DFT results

The (11-20) surface of Mg4AlSb (space group R-3m) (7.0 Å film) was studied in PET-MAD-S 1.6 (machine-learned potential), where its surface formation energy equals 0.72 J m⁻².
A (100)-oriented surface of C₂NbTa (space group C2/m) (9.0 Å thick film) was studied in PBE, where its surface formation energy equals 1.52 J m⁻².
The (001) surface of alpha-cristobalite SiO2 (space group P41212) (7.1 Å film) was studied in PBE, where its surface formation energy equals 1.90 J m⁻². In the lab, SiO2 (amorphous) shows a mean surface energy of 0.26 J/m² (296 K, total surface energy, anhydrous, heat of solution).
A (100)-oriented surface of Cd₄S₃Se₂Zn (space group Imm2) (8.2 Å thick film) was studied in LDA, where its surface formation energy equals 0.47 J m⁻².